DFT results

We ran DFT-r2SCAN on Zn at the Σ11 (332)[1-10] symmetric tilt grain boundary in fcc Cu (substituting for Cu 0.6 Å from the boundary plane, one solute atom per 1.20 nm²) (remark: this method missed its lab check) and found that its ΔE_seg (bulk Cu substitutional reference, negative = exothermic segregation) is -0.01 eV.